DFT results

crystal & space group & system & functional & result \\
\hline
CaPtAl & Pnma & (101) surface & r²SCAN & surface energy 0.84 J/m2 \\
C$_{3}$Sc$_{2}$Tl$_{4}$Zr$_{2}$ & P$\bar{3}$m1 & (0001)-oriented surface & r²SCAN & work function 3.99 eV \\
Co$_{3}$Hf$_{2}$Mn & R$\bar{3}$m & - & r²SCAN & largest atomic moment 2.79 μB; magnetisation 0.75 T; size of the spin polarisation at Fermi level 21 %; lead of parallel spins over the best other order 57 meV per magnetic atom \\
Nb$_{4}$O$_{20}$P$_{3}$Sb & P$\bar{4}$ & (001)-oriented surface & band alignment in G0W0 (on r2SCAN's bands) & ionisation energy by G0W0 10.38 eV; electron affinity by G0W0 at the most stable face 5.44 eV \\